{"compound": "tetragonal ordered ZnS0.75Te0.25", "space_group": "I-42m", "method": "PBEsol", "elastic stiffness coefficient c33 [GPa]": 95.47, "elastic stiffness coefficient c44 [GPa]": 43.22, "maximum zone-centre phonon frequency ω_max of the modelled cell [cm-1]": 316.1, "Poisson's ratio (Voigt–Reuss–Hill average)": 0.307, "isotropic aggregate VP [km/s]": 4.848, "isotropic aggregate VS [km/s]": 2.560}
{"compound": "Pd5Au2Cu", "space_group": "I4/mmm", "method": "PBEsol", "electronic DOS in a window of about ±0.4 eV centered on the Fermi energy [states/eV per atom]": 1.093, "Voigt–Reuss–Hill shear modulus [GPa]": 58.28, "E_VRH [GPa]": 158.8, "elastic stiffness coefficient c11 [GPa]": 298.0, "elastic stiffness coefficient c12 [GPa]": 114.7, "elastic stiffness coefficient c13 [GPa]": 165.6}
{"compound": "tetragonal YFeGe", "space_group": "I4/mmm", "system": "(100) slab, 8.0 Å slab", "method": "PBEsol", "electronic DOS in a window of about ±0.2 eV centered on the Fermi energy [states/eV per atom]": 0.884, "near-EF spin polarization [%]": -32.74, "maximum local spin moment [μ_B]": 1.601}
{"compound": "tetragonal Cs2RbTcO4", "space_group": "I-42m", "method": "r2SCAN", "formation energy per atom [eV/atom]": -1.72}